Relaxed structures from a DFT study of interstitial O near the interface of amorphous Al2O3 on bixbyite In2O3(001)

They can include metastable forms and reference structures, such as a clean host or a free molecule. Learned potentials proposed many of the starting structures, and made any amorphous part.

A periodic cell (Al44In48O139, charge +1, net moment 1 μB), relaxed in HSE06:
231
Lattice="10.1571 0 0 0 10.1571 0 0 0 26.5713" pbc="T T T"
O 6.449 3.97 0.165
O 1.953 4.503 0.255
O 3.861 9.476 0.358
In 2.671 7.765 0.925
In 0.197 9.826 1.048
In 7.869 2.677 1.109
In 0.079 4.952 1.05
In 7.595 7.753 1.113
In 5.284 0.565 1.239
In 2.717 2.786 1.22
In 5.329 5.402 1.223
O 9.303 1.224 2.102
O 1.181 6.412 2.142
O 6.301 9.081 2.114
O 4.198 4.027 2.261
O 3.989 6.759 2.289
O 1.689 9.155 2.398
O 3.658 1.335 2.543
O 8.74 4.121 2.474
O 6.78 6.319 2.493
O 9.05 8.656 2.466
O 6.492 1.717 2.639
O 1.383 3.607 2.673
In 7.811 0.117 3.325
In 2.644 5.219 3.3
In 9.983 2.652 3.639
In 0.459 7.747 3.62
In 5.509 7.709 3.595
In 4.922 2.652 3.776
In 2.616 0.152 3.947
In 7.787 5.24 4.022
O 3.929 8.616 4.663
O 1.332 1.693 4.839
O 9.094 6.817 4.806
O 6.757 9.126 4.814
O 8.733 1.294 4.88
O 6.461 3.686 4.86
O 3.663 4.093 4.932
O 1.713 6.324 4.869
O 9.26 4.079 5.204
O 6.311 6.429 5.235
O 1.222 9.094 5.193
O 4.068 1.251 5.254
In 5.084 9.723 6.067
In 0.137 0.485 6.206
In 2.672 2.688 6.232
In 7.923 2.863 6.235
In 5.208 4.899 6.247
In 0.159 5.601 6.218
In 2.617 7.732 6.197
In 7.746 7.782 6.202
O 6.44 1.279 6.678
O 1.237 4.036 7.213
O 4.098 6.452 7.194
O 9.177 9.116 7.201
O 5.412 1.421 7.476
O 3.575 9.144 7.518
O 1.69 1.281 7.588
O 6.775 4.076 7.621
O 8.71 6.366 7.551
O 6.387 8.857 7.607
O 9.064 1.72 7.652
O 3.981 3.729 7.718
O 1.312 6.801 7.652
In 7.822 0.125 8.48
In 2.65 5.266 8.456
In 0.495 2.71 8.783
In 4.852 7.808 8.752
In 9.958 7.776 8.785
In 5.449 2.959 9.034
In 2.668 0.172 9.099
In 7.781 5.28 9.116
O 6.774 1.359 9.832
O 6.417 6.868 9.832
O 9.11 3.678 9.868
O 1.33 8.767 9.89
O 3.982 1.766 9.994
O 1.694 4.14 9.998
O 3.633 6.411 9.968
O 8.748 9.205 9.977
O 9.194 6.446 10.338
O 4.08 9.184 10.291
O 1.241 1.368 10.355
O 6.418 4.168 10.416
In 5.179 0.543 11.336
In 7.819 2.716 11.295
In 0.139 4.895 11.326
In 5.235 5.687 11.334
In 2.679 7.844 11.311
In 7.733 7.804 11.316
In 0.142 10.006 11.343
In 2.644 2.69 11.396
O 4.125 4.069 12.153
O 6.297 9.169 12.216
O 9.175 1.382 12.38
O 1.239 6.447 12.352
O 6.412 1.828 12.591
O 8.756 4.136 12.646
O 6.801 6.404 12.627
O 4.024 6.913 12.7
O 9.106 8.786 12.654
O 1.695 9.207 12.665
O 1.341 3.668 12.77
O 3.622 1.321 12.859
In 7.669 0.144 13.445
In 2.732 5.288 13.397
In 0.401 7.753 13.816
In 4.926 2.747 13.859
In 9.989 2.737 13.946
In 5.516 7.755 13.97
In 7.873 5.317 14.167
In 2.569 0.07 14.305
O 3.817 4.249 14.804
O 8.92 6.988 14.863
O 6.995 8.955 14.879
O 4.174 9.058 14.995
O 1.06 1.413 15.08
O 6.713 3.573 15.083
O 8.679 1.135 15.195
O 5.816 1.24 15.181
O 9.335 4.168 15.342
O 6.11 6.138 15.252
O 2.148 6.288 15.252
O 1.112 8.912 15.435
Al 7.254 2.007 15.793
Al 8.013 8.073 15.955
Al 4.791 0.148 16.089
Al 10.15 0.173 16.098
O 3.35 1.171 16.242
Al 6.034 4.738 16.267
Al 3.06 4.92 16.288
O 1.6 3.865 16.412
Al 1.925 2.09 16.732
Al 0.055 4.766 16.731
Al 1.682 7.28 16.688
O 9.148 9.062 16.92
O 4.631 4.087 17.115
O 0.115 6.498 17.194
O 7.468 4.872 17.396
O 7.072 7.601 17.358
O 0.648 1.071 17.531
O 7.303 2.063 17.556
O 2.862 6.113 17.641
O 5.587 9.901 17.58
O 1.468 8.492 18.025
O 9.77 3.931 18.322
Al 8.004 3.468 18.421
Al 7.595 6.318 18.405
Al 9.869 8.135 18.363
O 2.458 2.775 18.463
Al 4.177 3.201 18.563
Al 5.864 8.298 18.577
Al 6.515 0.815 18.721
O 4.151 7.998 18.972
Al 0.766 0.699 19.272
O 5.014 1.813 19.378
Al 1.104 3.579 19.36
Al 3.395 6.231 19.395
O 6.21 6.59 19.396
O 8.906 6.951 19.447
Al 2.605 8.708 19.354
O 6.826 9.408 19.596
O 9.748 9.533 19.605
O 6.937 3.907 19.723
O 4.296 4.567 19.653
O 2.464 0.259 19.764
O 7.723 1.446 20.037
O 0.307 2.184 20.165
O 1.896 4.851 20.279
O 2.125 7.308 20.293
Al 5.949 5.311 20.596
Al 8.245 9.831 20.654
Al 3.937 1.015 20.774
Al 6.492 2.566 20.916
O 4.298 6.264 21.209
Al 8.574 6.78 21.251
Al 3.686 4.242 21.412
O 3.104 2.475 21.512
Al 9.268 2.262 21.557
Al 1.675 6.157 21.633
O 5.538 1.224 21.731
O 7.315 5.677 21.733
O 5.451 3.945 21.785
O 7.905 8.369 21.792
O 3.745 9.496 21.776
O 9.182 0.533 22.013
O 10.063 6.114 21.993
O 7.764 2.944 22.104
Al 3.995 7.718 22.19
O 0.156 3.386 22.497
O 2.512 4.671 22.712
Al 1.834 2.857 22.814
O 2.408 7.347 22.854
O 1.501 0.974 22.953
Al 6.947 4.236 23.076
Al 2.943 10.155 23.202
Al 6.948 8.3 23.329
Al 0.014 0.08 23.398
Al 9.972 4.953 23.389
Al 5.734 1.188 23.473
O 5.23 7.73 23.482
O 0.126 8.577 23.954
O 6.903 10.023 23.976
O 4.117 0.918 24.128
O 6.172 2.724 24.168
O 8.444 4.685 24.157
O 6.132 5.381 24.174
O 7.959 7.397 24.43
Al 1.767 7.7 24.525
O 1.657 3.151 24.597
O 0.863 5.877 24.557
O 2.508 9.346 24.654
O 9.496 1.052 24.782
Al 4.841 6.357 24.882
Al 2.334 4.864 25.136
Al 7.508 5.823 25.227
O 4.12 4.589 25.328
Al 7.929 0.349 25.367
O 3.145 6.809 25.443
Al 9.466 7.778 25.384
Al 0.473 2.25 25.569
Al 5.271 3.26 25.571
Al 3.228 0.468 25.747
O 6.037 6.718 26.285
O 0.885 8.076 26.328
O 8.624 9.148 26.306
O 4.221 1.999 26.434
O 6.955 1.147 26.534
O 1.591 1.169 26.531
O 8.797 6.345 26.531
O 9.589 3.209 26.566

A periodic cell (Al44In48O139, charge +2), relaxed in HSE06:
231
Lattice="10.1571 0 0 0 10.1571 0 0 0 26.5713" pbc="T T T"
O 1.594 1.078 0.013
O 6.527 3.931 0.2
O 1.958 4.511 0.199
O 3.856 9.424 0.401
In 2.66 7.677 0.869
In 0.078 4.94 0.951
In 0.185 9.759 1.016
In 7.907 2.633 1.13
In 5.288 5.364 1.128
In 7.586 7.701 1.099
In 2.725 2.796 1.167
In 5.295 0.515 1.282
O 9.34 1.169 2.1
O 1.176 6.343 2.126
O 6.322 9.045 2.128
O 4.2 4.001 2.234
O 3.981 6.728 2.279
O 9.053 8.594 2.45
O 1.67 9.058 2.352
O 8.809 4.095 2.461
O 6.76 6.261 2.463
O 3.754 1.285 2.74
O 6.541 1.684 2.659
O 1.455 3.528 2.674
In 7.859 0.07 3.325
In 2.646 5.189 3.283
In 10.037 2.618 3.622
In 0.449 7.667 3.591
In 5.511 7.665 3.568
In 5.003 2.73 3.719
In 2.54 0.032 3.85
In 7.81 5.204 3.976
O 3.966 8.719 4.66
O 8.846 1.25 4.848
O 1.482 1.634 4.847
O 6.499 3.702 4.834
O 9.101 6.758 4.79
O 6.825 9.057 4.804
O 3.686 4.059 4.932
O 1.741 6.301 4.867
O 9.295 4.027 5.192
O 6.295 6.42 5.222
O 1.216 9.049 5.165
O 4.429 1.454 5.704
In 5.228 9.563 6.124
In 0.177 0.458 6.221
In 7.93 2.796 6.192
In 0.149 5.591 6.215
In 2.624 7.738 6.201
In 7.786 7.72 6.199
In 2.574 2.808 6.27
In 5.218 4.9 6.263
O 6.474 1.195 6.587
O 5.282 1.913 6.746
O 4.096 6.477 7.19
O 9.181 9.101 7.185
O 1.183 4.064 7.256
O 3.621 9.181 7.505
O 1.69 1.306 7.586
O 9.075 1.705 7.636
O 6.762 4.032 7.603
O 8.711 6.329 7.551
O 1.303 6.823 7.641
O 3.929 3.784 7.749
O 6.432 8.748 7.651
In 7.788 0.139 8.438
In 2.616 5.304 8.501
In 0.455 2.705 8.815
In 4.837 7.793 8.794
In 9.936 7.783 8.794
In 5.416 2.919 8.983
In 2.65 0.18 9.102
In 7.751 5.264 9.117
O 6.691 1.362 9.742
O 9.075 3.68 9.88
O 6.399 6.845 9.852
O 1.315 8.776 9.88
O 3.946 1.77 9.971
O 1.654 4.153 10.014
O 3.609 6.425 9.991
O 8.716 9.226 9.958
O 9.172 6.45 10.332
O 4.056 9.188 10.289
O 1.221 1.376 10.355
O 6.366 4.148 10.388
In 5.145 0.551 11.33
In 7.784 2.739 11.294
In 7.712 7.814 11.318
In 2.655 7.861 11.333
In 0.11 10.018 11.337
In 2.619 2.707 11.402
In 0.113 4.915 11.35
In 5.226 5.679 11.356
O 4.098 4.081 12.167
O 6.277 9.186 12.2
O 9.144 1.401 12.365
O 1.22 6.467 12.367
O 6.381 1.841 12.552
O 6.79 6.413 12.639
O 9.085 8.795 12.649
O 8.734 4.15 12.662
O 4.008 6.924 12.708
O 1.673 9.237 12.657
O 1.326 3.688 12.785
O 3.6 1.345 12.851
In 7.646 0.165 13.432
In 2.711 5.307 13.425
In 4.914 2.781 13.843
In 0.386 7.781 13.828
In 9.967 2.76 13.961
In 5.491 7.769 13.98
In 7.872 5.341 14.195
In 2.535 0.11 14.304
O 3.859 4.309 14.825
O 8.921 7.007 14.891
O 6.977 8.976 14.859
O 4.155 9.11 14.99
O 5.814 1.285 15.141
O 1.052 1.466 15.103
O 6.714 3.601 15.069
O 8.668 1.159 15.182
O 6.104 6.166 15.273
O 2.136 6.317 15.265
O 9.351 4.194 15.379
O 1.094 8.969 15.416
Al 7.252 2.038 15.788
Al 7.995 8.107 15.94
Al 4.772 0.222 16.056
Al 10.14 0.208 16.105
O 3.34 1.231 16.265
Al 6.007 4.741 16.259
Al 3.095 4.965 16.312
O 1.632 3.922 16.457
Al 1.726 7.31 16.707
Al 1.909 2.138 16.771
Al 0.073 4.793 16.776
O 9.126 9.087 16.91
O 4.63 4.093 17.158
O 0.17 6.523 17.246
O 7.038 7.643 17.34
O 7.461 4.89 17.381
O 0.622 1.109 17.549
O 7.321 2.11 17.548
O 5.638 10.004 17.511
O 3.03 6.231 17.614
O 1.44 8.559 17.987
Al 9.837 8.139 18.331
Al 8.014 3.509 18.431
O 9.786 3.977 18.387
Al 7.459 6.327 18.386
O 2.42 2.817 18.529
Al 5.867 8.445 18.464
Al 4.145 3.229 18.613
Al 6.523 0.88 18.709
O 4.188 8.218 18.932
O 5.945 6.502 19.232
Al 0.734 0.713 19.288
Al 3.806 6.417 19.311
Al 2.582 8.755 19.295
O 4.997 1.826 19.391
O 8.771 6.974 19.416
Al 1.095 3.588 19.486
O 6.827 9.436 19.555
O 9.732 9.521 19.614
O 6.902 3.923 19.711
O 4.207 4.583 19.723
O 2.427 0.273 19.787
O 7.699 1.46 20.029
O 2.208 7.256 20.121
O 0.272 2.177 20.212
O 1.823 4.715 20.647
Al 5.902 5.283 20.605
Al 8.22 9.869 20.645
Al 3.93 1.008 20.784
Al 6.493 2.568 20.919
O 4.385 6.349 21.199
Al 8.504 6.825 21.225
Al 1.563 6.312 21.443
O 3.092 2.425 21.545
Al 3.626 4.217 21.506
Al 9.314 2.281 21.643
O 5.546 1.215 21.743
O 7.261 5.72 21.688
O 5.445 3.93 21.793
O 7.853 8.407 21.779
O 3.739 9.488 21.794
O 10.006 6.172 21.939
O 9.159 0.541 22.033
O 7.786 2.979 22.09
Al 4.003 7.725 22.211
O 0.223 3.383 22.591
O 2.368 7.289 22.752
Al 1.905 2.796 22.931
O 1.485 0.926 22.977
Al 6.914 4.226 23.069
O 2.82 4.452 23.097
Al 2.94 10.14 23.217
Al 9.958 4.98 23.349
Al 6.923 8.313 23.328
Al 10.155 0.041 23.396
Al 5.712 1.179 23.484
O 5.214 7.742 23.52
O 0.131 8.533 23.928
O 6.881 10.018 23.992
O 8.426 4.703 24.109
O 4.101 0.901 24.165
O 6.167 2.71 24.184
O 6.105 5.37 24.161
O 7.952 7.394 24.399
O 0.886 5.83 24.497
Al 1.758 7.62 24.465
O 2.533 9.266 24.642
O 1.714 2.988 24.709
O 9.489 0.986 24.803
Al 4.862 6.371 24.886
Al 2.427 4.756 25.022
Al 7.504 5.82 25.192
Al 7.909 0.317 25.38
O 3.156 6.76 25.362
Al 9.459 7.754 25.358
Al 0.473 2.155 25.604
Al 5.335 3.197 25.647
O 4.224 4.582 25.599
Al 3.225 0.393 25.767
O 6.068 6.731 26.269
O 0.879 8.013 26.302
O 8.612 9.106 26.302
O 4.239 1.931 26.504
O 8.802 6.314 26.489
O 6.944 1.12 26.551
O 9.598 3.151 26.562

A periodic cell (Al88In96O277, charge +2), relaxed in HSE06:
461
Lattice="10.1571 10.1571 0 -10.1571 10.1571 0 0 0 26.5713" pbc="T T T"
O -0.588 3.183 0.004
O -8.57 11.278 0.049
O -3.717 3.943 0.173
O 1.944 4.513 0.208
O -3.628 14.134 0.193
O 1.965 14.632 0.237
O 3.873 9.444 0.333
O -6.3 9.471 0.428
In -7.481 7.717 0.916
In 2.668 7.743 0.907
In 0.081 4.948 1.007
In 0.094 15.091 1.03
In 0.169 19.938 1.041
In -2.293 2.657 1.129
In -2.526 7.736 1.125
In 7.574 7.718 1.122
In 0.232 9.815 1.052
In -2.243 12.821 1.117
In 2.709 2.813 1.206
In -4.795 5.393 1.239
In 5.289 5.407 1.163
In 5.286 10.698 1.241
In 2.732 12.922 1.209
In -4.851 10.703 1.285
O -0.834 1.197 2.114
O 1.175 6.393 2.134
O -3.817 9.07 2.125
O 6.303 9.068 2.134
O -0.826 11.37 2.087
O 1.203 16.537 2.13
O -5.967 14.184 2.24
O 4.203 14.176 2.236
O -6.145 6.76 2.316
O 3.981 6.762 2.291
O -8.492 9.09 2.369
O 1.723 9.14 2.399
O -1.387 4.106 2.47
O -3.34 6.301 2.497
O -1.071 8.642 2.466
O 3.675 11.473 2.539
O -1.379 14.276 2.472
O -3.414 16.46 2.494
O -1.109 18.772 2.459
O -3.627 11.87 2.646
O 6.506 11.857 2.639
O 1.413 3.579 2.69
O -6.42 11.475 2.748
O 1.408 13.745 2.659
In 2.644 5.232 3.295
In -2.298 10.255 3.325
In 7.828 10.253 3.327
In 2.657 15.36 3.304
In -4.624 7.694 3.591
In 0.497 7.736 3.627
In 5.508 7.738 3.646
In -0.138 12.802 3.642
In 0.442 17.848 3.613
In -0.16 2.647 3.662
In -5.16 12.911 3.726
In 4.923 12.815 3.758
In -7.621 10.215 3.874
In -2.35 5.185 4.037
In 2.674 10.292 3.973
In -2.358 15.4 4.004
O -6.189 8.738 4.668
O 4.011 8.713 4.743
O 1.46 1.662 4.85
O -1.034 6.772 4.788
O -3.329 9.066 4.806
O -1.368 11.424 4.848
O 1.369 11.835 4.83
O 6.457 13.822 4.821
O -3.671 13.872 4.841
O -1.064 16.952 4.805
O 3.684 4.073 4.937
O 1.755 6.324 4.88
O 6.793 9.18 4.852
O 8.803 11.412 4.866
O 3.664 14.281 4.908
O 1.721 16.494 4.864
O -0.923 4.006 5.245
O -3.847 6.425 5.223
O 6.314 6.43 5.231
O -8.931 9.079 5.181
O 1.252 9.083 5.192
O -0.891 14.213 5.204
O 4.102 11.482 5.274
O -5.728 11.613 5.696
In -4.925 9.565 6.135
In 0.166 0.48 6.238
In -2.363 2.687 6.227
In 0.153 5.59 6.211
In -7.541 7.737 6.211
In -2.353 7.722 6.2
In 2.687 7.78 6.206
In 7.744 7.777 6.208
In 5.237 9.966 6.201
In 0.169 10.63 6.205
In 2.688 12.848 6.223
In -2.241 12.958 6.194
In 5.223 15.041 6.233
In 0.159 15.743 6.227
In 2.579 2.82 6.274
In -4.937 15.073 6.271
O -3.694 11.352 6.599
O -4.888 12.066 6.749
O -6.062 6.447 7.179
O 4.101 6.467 7.208
O -0.979 9.115 7.179
O 6.356 11.52 7.17
O 1.259 14.192 7.204
O -0.966 19.262 7.176
O 1.2 4.08 7.257
O -6.527 9.162 7.511
O 3.642 9.221 7.536
O -1.448 16.492 7.541
O -1.024 1.717 7.642
O -3.352 4.124 7.552
O -1.416 6.355 7.562
O 1.327 6.84 7.632
O 6.413 8.759 7.62
O 1.685 11.433 7.582
O -8.425 11.467 7.584
O -1.087 11.87 7.63
O -3.397 14.186 7.606
O 1.318 16.957 7.65
O -3.721 8.74 7.654
O 4.025 13.823 7.667
O -6.222 13.94 7.757
In -2.356 10.293 8.433
In 7.751 10.327 8.406
In 2.681 15.383 8.438
In 2.626 5.321 8.494
In 0.469 2.711 8.808
In -5.313 7.764 8.784
In -0.203 7.781 8.784
In 4.862 7.821 8.759
In 0.494 12.855 8.769
In 5.576 12.863 8.775
In -0.22 17.942 8.769
In -4.736 13.074 8.981
In -2.398 5.246 9.101
In -7.496 10.328 9.1
In 2.675 10.33 9.106
In -2.389 15.42 9.105
O -3.455 11.512 9.743
O -3.747 6.829 9.845
O 6.409 6.838 9.836
O -1.06 3.681 9.892
O 1.324 8.765 9.891
O 8.724 9.217 9.927
O 6.792 11.455 9.933
O 4.009 11.901 9.922
O -1.056 13.82 9.852
O 1.326 18.927 9.873
O 1.678 4.149 10.014
O 3.63 6.424 9.988
O -1.434 9.22 9.955
O -6.193 11.913 9.975
O 1.694 14.286 9.976
O 3.62 16.543 9.96
O -3.799 4.077 10.3
O -0.973 6.444 10.332
O -6.09 9.169 10.284
O 4.081 9.172 10.316
O 1.245 11.526 10.35
O -0.968 16.596 10.322
O 1.238 1.37 10.354
O -3.772 14.295 10.384
In -2.383 2.73 11.296
In 0.123 4.903 11.341
In -4.91 5.61 11.297
In 5.235 5.675 11.332
In -7.492 7.83 11.305
In -2.435 7.787 11.303
In 7.721 7.819 11.283
In 2.68 7.852 11.325
In 0.129 10.005 11.322
In -4.999 10.688 11.323
In 5.19 10.711 11.327
In 2.676 12.849 11.348
In -2.36 12.876 11.27
In 0.137 15.047 11.306
In 0.108 20.168 11.311
In 2.632 2.698 11.395
O -3.872 9.159 12.194
O 6.29 9.166 12.225
O -6.038 14.22 12.164
O 4.12 14.213 12.166
O 1.229 16.602 12.343
O -0.985 1.392 12.382
O 1.234 6.448 12.366
O -1.005 11.536 12.352
O -3.365 6.375 12.618
O -1.064 8.778 12.64
O -3.758 11.97 12.554
O 6.409 11.996 12.625
O -1.412 14.288 12.624
O -3.352 16.562 12.612
O -1.063 18.946 12.63
O -1.408 4.137 12.664
O -6.136 6.89 12.674
O 4.024 6.906 12.709
O -8.476 9.212 12.652
O 1.677 9.213 12.658
O 1.343 13.819 12.737
O 1.347 3.674 12.791
O 3.62 11.483 12.836
O -6.548 11.481 12.851
In 2.736 5.291 13.415
In -2.498 10.293 13.421
In 7.669 10.315 13.435
In 2.721 15.441 13.388
In 0.387 7.758 13.813
In -5.233 12.903 13.841
In 0.395 17.927 13.795
In -4.662 7.745 13.945
In -0.173 12.898 13.914
In 4.916 12.917 13.856
In -0.175 2.741 13.954
In 5.526 7.767 13.951
In -2.281 5.322 14.182
In -2.284 15.482 14.15
In -7.611 10.237 14.299
In 2.563 10.239 14.28
O 3.892 4.297 14.827
O 3.802 14.411 14.806
O -1.239 6.99 14.885
O -3.183 8.953 14.854
O 6.998 8.971 14.873
O -1.23 17.153 14.851
O -6.001 9.071 14.981
O 4.178 9.082 14.984
O 1.063 1.433 15.104
O -3.429 3.603 15.096
O 1.053 11.58 15.063
O -3.449 13.718 15.053
O 6.127 6.147 15.246
O -1.488 11.286 15.175
O 8.681 11.304 15.2
O -4.355 11.394 15.167
O 5.818 11.443 15.179
O -4.052 6.159 15.265
O 2.154 6.285 15.259
O -0.827 14.33 15.316
O 2.137 16.454 15.251
O -0.79 4.175 15.379
O 1.116 8.924 15.415
O 1.095 19.081 15.433
Al -2.913 12.156 15.776
Al 7.265 12.191 15.797
Al -2.175 8.082 15.943
Al 8.02 8.081 15.936
Al -0.011 0.189 16.109
Al -5.388 10.314 16.084
Al -0.014 10.335 16.078
Al 4.791 10.346 16.058
O 3.342 11.345 16.236
Al -4.16 14.876 16.222
Al -4.121 4.757 16.278
Al 3.106 4.953 16.307
O -6.814 11.345 16.272
Al 3.045 15.087 16.284
O 1.582 14.034 16.407
O 1.653 3.894 16.453
Al 1.739 7.313 16.676
Al 1.908 12.259 16.715
Al 0.029 14.93 16.718
Al 1.657 17.441 16.684
Al 1.925 2.109 16.77
Al 0.1 4.778 16.764
O -1.018 9.061 16.896
O -1.021 19.23 16.922
O 4.629 14.262 17.12
O 0.192 6.511 17.224
O -5.521 14.237 17.157
O 0.089 16.661 17.198
O 7.065 7.615 17.338
O -2.677 4.899 17.408
O -3.108 7.623 17.358
O -2.716 15.016 17.36
O 5.66 9.977 17.515
O 0.628 11.244 17.515
O -2.868 12.213 17.541
O 0.642 1.081 17.554
O 3.044 6.226 17.605
O -4.602 9.908 17.58
O 7.338 12.26 17.56
O 2.831 16.266 17.645
O 1.47 8.557 17.975
O 1.438 18.639 18.033
Al -0.277 8.145 18.326
O -0.414 14.09 18.305
Al -2.123 3.504 18.433
O -0.35 3.969 18.384
Al -2.573 6.347 18.403
Al -2.18 13.628 18.402
Al -2.676 16.448 18.379
Al -0.33 18.278 18.356
O 2.434 2.8 18.533
Al 5.895 8.416 18.47
O 2.445 12.94 18.452
Al -4.32 8.307 18.577
Al -6.003 13.385 18.616
Al 4.167 13.355 18.554
Al -3.664 10.982 18.71
Al 6.543 11.016 18.714
O 4.207 8.211 18.93
O -6.025 7.98 18.975
O 5.968 6.495 19.23
Al 3.81 6.414 19.305
Al -7.569 8.697 19.349
Al 2.604 8.758 19.289
Al -9.4 10.847 19.292
Al 0.748 10.874 19.257
Al 1.084 13.75 19.334
O -3.941 6.607 19.415
O -1.252 6.975 19.431
O -5.147 11.986 19.407
O 5.002 11.96 19.358
Al 3.338 16.355 19.402
O -1.372 17.1 19.428
Al 1.11 3.575 19.487
O -3.35 9.422 19.586
O 6.847 9.416 19.564
O -0.416 9.537 19.59
O -0.419 19.673 19.619
O -3.215 3.911 19.728
O 4.207 4.587 19.718
O -3.256 14.073 19.703
O 4.291 14.711 19.662
O -7.699 10.4 19.773
O 2.438 10.438 19.772
O -2.446 11.616 20.028
O 7.711 11.598 20.042
O 2.217 7.261 20.114
O 0.291 2.16 20.213
O 0.29 12.358 20.153
O 1.875 15.036 20.238
O 2.113 17.474 20.316
O 1.828 4.72 20.637
Al -4.217 5.305 20.587
Al -1.929 9.844 20.637
Al -4.243 15.45 20.612
Al 8.241 9.85 20.659
Al -6.236 11.154 20.797
Al 3.949 11.176 20.76
Al -3.7 12.719 20.905
Al 6.534 12.728 20.93
O -5.873 6.239 21.221
O 4.399 6.365 21.19
Al -1.644 6.81 21.226
Al -1.594 16.947 21.244
Al 1.569 6.32 21.439
Al 3.71 14.39 21.428
Al 3.619 4.217 21.499
Al -0.917 12.425 21.537
O -7.07 12.585 21.534
O 3.112 12.627 21.513
Al 1.665 16.307 21.639
Al -0.817 2.271 21.651
O -2.865 5.687 21.734
O -4.626 11.371 21.749
O 5.555 11.386 21.727
O -2.87 15.859 21.691
O -2.29 8.391 21.784
O 7.895 8.38 21.789
O -6.409 9.479 21.802
O 3.742 9.504 21.769
O -4.724 14.097 21.787
O 5.471 14.091 21.793
O -0.137 6.171 21.951
O -0.989 10.694 21.996
O 9.179 10.69 22.046
O -0.11 16.27 21.983
O -2.341 2.971 22.105
O -2.42 13.106 22.091
Al -6.17 7.7 22.192
Al 4.013 7.738 22.208
O 0.136 13.538 22.486
O 0.239 3.385 22.59
O 2.376 7.302 22.743
O 2.491 14.818 22.682
Al 1.816 13.008 22.788
Al 1.916 2.792 22.942
O 1.485 11.129 22.936
O 2.406 17.488 22.874
O -8.65 11.076 22.979
Al -3.197 4.247 23.075
O 2.819 4.452 23.092
Al -3.25 14.374 23.078
Al -7.205 10.113 23.241
Al 2.938 10.178 23.18
Al -3.23 8.314 23.332
Al 6.949 8.297 23.332
Al 0.016 0.045 23.418
Al -0.174 4.985 23.361
Al 0 10.232 23.377
Al -0.208 15.101 23.378
O -4.937 7.719 23.491
O 5.229 7.752 23.51
Al -4.442 11.346 23.49
Al 5.737 11.34 23.472
O 0.132 8.566 23.927
O -3.267 10.028 23.989
O 6.903 10.016 23.981
O 0.13 18.7 23.963
O -1.699 4.718 24.135
O 4.113 11.079 24.117
O -1.739 14.829 24.137
O -4.015 5.38 24.177
O -6.048 11.059 24.172
O -4.008 12.883 24.19
O 6.19 12.873 24.165
O -4.049 15.536 24.164
O -2.203 7.425 24.428
O -2.196 17.529 24.412
O 0.905 5.851 24.5
Al 1.773 7.647 24.465
O 0.862 15.999 24.547
Al 1.762 17.832 24.545
O 2.53 9.302 24.599
O 1.662 13.282 24.573
O 1.706 3 24.716
O -7.642 9.318 24.704
O -0.655 1.003 24.816
O -0.667 11.195 24.767
Al -5.316 6.337 24.887
Al 4.862 6.38 24.894
Al 2.424 4.778 25.038
Al 2.33 14.981 25.117
Al -2.638 5.844 25.21
Al -2.656 15.959 25.226
O 4.117 14.722 25.279
O 3.162 6.789 25.359
Al -0.685 7.8 25.374
Al -2.231 10.505 25.375
Al 7.921 10.478 25.38
Al -0.702 17.902 25.387
O 3.149 16.95 25.465
Al 0.463 2.188 25.632
O 4.213 4.607 25.593
Al 0.486 12.379 25.55
Al 5.273 13.401 25.566
Al 3.237 10.588 25.725
Al -4.829 13.385 25.655
Al -6.934 10.601 25.796
O -4.115 6.706 26.29
O 6.065 6.742 26.276
O 0.899 8.063 26.305
O 8.607 9.109 26.309
O -1.522 9.154 26.314
O 0.875 18.189 26.33
O 4.227 12.131 26.425
O -1.346 6.348 26.509
O -3.211 11.314 26.533
O 1.603 11.29 26.502
O 6.956 11.28 26.545
O -5.924 12.125 26.513
O -0.543 13.345 26.548
O -1.359 16.474 26.522
